Simulation summary

α-Al2O3, pair made of La replacing Al and C replacing Al, q = -1, point group C1
functional: RPBE at r2SCAN's lattice
average distance between the defect C atom and 2 neighboring O atoms: 1.368 Å